With DFT-LDA, we obtain for GaN₅Sc₂Y₂ in Immm, No. 71 a theoretical smallest direct gap of 0.648 eV.
Calculations on RbSi in P-62m with evGW0@PBEsol yield a theoretical smallest direct gap of 2.596 eV.
Calculations on MgPb2I6 in C2/m (-1.5% uniaxial strain along [010]) with HSE06+D3(BJ) yield a theoretical smallest direct gap of 3.221 eV, an energy relative to the unstrained cell of 0.751 meV/atom and a uniaxial stress, positive in tension of -0.416 GPa.
Calculations on ordered W₀.₂₅Mo₀.₇₅Te₂ in Imm2, No. 44 (biaxial ε∥ = +1.5%, (010) plane) with SOGGA yield a theoretical smallest direct gap of 0.842 eV.
Calculations on AgAsNa₂ in Cmcm, No. 63 with DFT (r2SCAN) yield a theoretical smallest direct gap of 1.030 eV.
Calculations on ordered Pb₂CdSe₂.₅Te₀.₅ in P-3m1, No. 164 with hybrid DFT (HSE06) yield a theoretical smallest direct gap of 0.893 eV.
Calculations on AlH₂Na in Cmcm, No. 63 with hybrid DFT (HSE06) yield a theoretical smallest direct gap of 1.356 eV.
Calculations on BaP₂SrZn in Cmc2₁, No. 36 with B1WC yield a theoretical smallest direct gap of 1.478 eV.
Calculations on ordered In₀.₅Ga₀.₅P in P3m1, No. 156 (uniaxial strain ε = -2.25% along [1-100]) with DFT (PBEsol) yield a theoretical smallest direct gap of 0.560 eV. When unstrained In0.5Ga0.5P (alloy, F-43m) is measured, the band gap is 1.9 eV (298 K, direct, random alloy (disordered Ga/In)).
With hybrid DFT (HSE06), we obtain for H₆PdSr in R-3m, No. 166 (in the SrNiH₆ lattice) a theoretical smallest direct gap of 3.157 eV.
With DSH, we obtain for Pt₃S₆Se₂Sn in P3m1, No. 156 a theoretical smallest direct gap of 1.404 eV.
Calculations on Cd₄Mg₃Se₂Te₅ in R3m, No. 160 (in the Hg₄Mg₃Se₂Te₅ lattice) with revPBE0 yield a theoretical smallest direct gap of 2.175 eV.